Calculated properties

With DFT (PBEsol), we obtain for cluster of 6 Pt atoms on Cu(100) (no reaction with the surface) (remark: the same calculation in r2SCAN+rVV10 missed its lab check; a larger cell may hold a lower, longer shape; rests on an intact structure that is metastable against reacting with the surface) an energy of the heaped or upright form less the flat-lying form of 1.20 eV.